formula & symmetry & case & method & remark & smallest-magnitude principal value of the ¹⁴N hyperfine tensor [MHz] & ¹⁴N principal hyperfine coupling constant (middle by magnitude) [MHz] & A(¹⁴N) principal value (largest in magnitude) [MHz] & core spin-polarisation contribution to the ¹⁴N Fermi contact term [MHz] \\
\hline
beta-Si3N4 & P63/m & Hf on Si's site next to interstitial O, charge -1, spin 1/2, about C1 symmetry, nucleus: N with 2 Si at 1.68 to 1.69 Å and 1 Hf at 2.02 Å, 2.63 Å from the atom with the most spin & HSE06 & this charge is never the stable one & 0.09 & 0.31 & 2.13 & -0.38 \\
hexagonal boron nitride & - & magnesium-magnesium pair ($\mathrm{Mg_{B}}$–$\mathrm{Mg_{B}}$), at the measured lattice, charge -1, spin 1/2, about C1 symmetry, nucleus: N with 2 B at 1.40 to 1.41 Å and 1 Mg at 1.97 Å, 2.66 Å from the atom with the most spin & HSE06 & this charge is never the stable one & 12.8 & 13.0 & 25.0 & -3.64 \\
wurtzite gallium(III) nitride & P6$_{3}$mc, #186 & beryllium-iron pair ($\mathrm{Be_{Ga}}$–$\mathrm{Fe_{Ga}}$), charge 0, spin 3, about C1 symmetry, nucleus: N with 3 Ga at 1.94 Å, 3.83 Å from the atom with the most spin & HSE06 & a state with opposed spins is lower; not HSE06's ground state & -1.01 & -1.17 & 17.3 & -6.25 \\
wurtzite aluminum nitride & - & oxygen-sulfur pair ($\mathrm{O_{N}}$–$\mathrm{S_{N}}$), charge +1, spin 1/2, about C1 symmetry, nucleus: N with 4 Al at 1.86 to 1.90 Å, 1.86 Å from the atom with the most spin & HSE06 & this charge is never the stable one & 25.2 & 25.4 & 32.6 & -1.81 \\
diamond (carbon) & - & boron-nitrogen pair ($\mathrm{B_{C}}$–$\mathrm{N_{C}}$), charge -1, spin 1/2, about Cs symmetry, nucleus: N with 2 C at 1.45 Å and 1 B at 1.52 Å, part of the defect, 2.0 Å from the atom with the most spin & HSE06 & - & 83.3 & 83.5 & 120 & -11.1 \\
rutile SnO2 & P42/mnm & F on O's site next to N on O's site, charge +1, spin 1/2, about C2v symmetry, nucleus: N with 3 Sn at 2.09 to 2.15 Å, part of the defect and with the most spin & HSE06 & - & -9.18 & -9.52 & 116 & -43.4 \\
4H-silicon carbide & P6$_{3}$mc, #186 & nitrogen-titanium pair ($\mathrm{N_{C}}$–$\mathrm{Ti_{Si}}$), 4H polytype, charge 0, spin 1/2, on the hexagonal site of C and the quasi-cubic site of Si, about Cs symmetry, nucleus: N with 3 Si at 1.83 Å and 1 Ti at 2.11 Å, part of the defect, 2.11 Å from the atom with the most spin & HSE06 & - & -0.50 & -2.80 & -2.95 & -0.01 \\
α-quartz SiO2 & P3221 & N on O's site next to interstitial Na, charge -1, spin 1/2, about C1 symmetry, nucleus: N with 2 Si at 1.62 to 1.63 Å and 1 Na at 2.28 Å, part of the defect, 4.49 Å from the atom with the most spin & HSE06 & this charge is never the stable one & 0.64 & 0.65 & 1.34 & -0.13 \\